First-principles data

r2SCAN predicts that Ga2AuSc in P4/mmm has a field gradient Vzz (Sc) of 0.38 ×10²¹ V/m², a field gradient's asymmetry (Sc) of 0.00, a quadrupole coupling size (Sc) of 2.02 MHz, a highest NQR line (Sc) of 0.434 MHz, a field gradient Vzz (Ga) of 6.52 ×10²¹ V/m² and a field gradient's asymmetry (Ga) of 0.26. r2SCAN gives YSc2CBi in P4/mmm a field gradient Vzz (Y) of -22.0 ×10²¹ V/m², a field gradient's asymmetry (Y) of 0.00, a field gradient Vzz (Sc) of -12.5 ×10²¹ V/m², a field gradient's asymmetry (Sc) of 0.02, a quadrupole coupling size (Sc) of 66.4 MHz and a highest NQR line (Sc) of 14.2 MHz. r2SCAN predicts that Zn9Ag2Sc3 in Immm has a field gradient Vzz (Ag) of -4.35 ×10²¹ V/m² and a field gradient's asymmetry (Ag) of 0.89. r2SCAN predicts that In9Zr2 in P-3m1 has a field gradient Vzz (Zr) of 0.31 ×10²¹ V/m², a field gradient's asymmetry (Zr) of 0.00, a quadrupole coupling size (Zr) of 1.33 MHz and a highest NQR line (Zr) of 0.400 MHz. r2SCAN gives Zn3Cu2Gd in P6/mmm a field gradient Vzz (Gd) of 6.10 ×10²¹ V/m², a field gradient's asymmetry (Gd) of 0.01, a quadrupole coupling size (Gd) of 187 MHz, a highest NQR line (Gd) of 93.6 MHz, a field gradient Vzz (Cu) of -2.33 ×10²¹ V/m² and a field gradient's asymmetry (Cu) of 0.06. r2SCAN gives Mg3Ag4In2Ga2 in P-3m1 a field gradient Vzz (In) of 3.55 ×10²¹ V/m², a field gradient's asymmetry (In) of 0.00, a quadrupole coupling size (In) of 66.2 MHz, a highest NQR line (In) of 11.0 MHz, a field gradient Vzz (Ga) of 3.67 ×10²¹ V/m² and a field gradient's asymmetry (Ga) of 0.00. r2SCAN predicts that TaNb4Si3 in I4/mcm has a field gradient Vzz (Ta) of -5.70 ×10²¹ V/m², a field gradient's asymmetry (Ta) of 0.00, a quadrupole coupling size (Ta) of 437 MHz, a highest NQR line (Ta) of 93.7 MHz, a field gradient Vzz (Nb) of -0.80 ×10²¹ V/m² and a field gradient's asymmetry (Nb) of 0.11. r2SCAN predicts that Zn4Ag2Y3 in C2/m has a field gradient Vzz (Ag) of 14.3 ×10²¹ V/m² and a field gradient's asymmetry (Ag) of 0.05. r2SCAN predicts that Ca5YGa6 in Immm has a field gradient Vzz (Y) of -2.31 ×10²¹ V/m² and a field gradient's asymmetry (Y) of 0.53. r2SCAN+U gives LiCoC2O6 in R-3 a field gradient Vzz (Li) of -0.097 ×10²¹ V/m², a field gradient's asymmetry (Li) of 0.00, a quadrupole coupling size (Li) of 0.094 MHz, a highest NQR line (Li) of 0.047 MHz, a field gradient Vzz (Co) of 0.146 ×10²¹ V/m² and a field gradient's asymmetry (Co) of 0.03. r2SCAN predicts that GaCuTeS in Cc has a field gradient Vzz (Cu) of 2.34 ×10²¹ V/m², a field gradient's asymmetry (Cu) of 0.88, a quadrupole coupling size (Cu) of 12.4 MHz, a highest NQR line (Cu) of 6.97 MHz, a field gradient Vzz (Ga) of 0.64 ×10²¹ V/m² and a field gradient's asymmetry (Ga) of 0.31. r2SCAN gives BaCaPd4 in F-43m a field gradient Vzz (Ba) of 0.00 ×10²¹ V/m² and a field gradient Vzz (Ca) of 0.00 ×10²¹ V/m².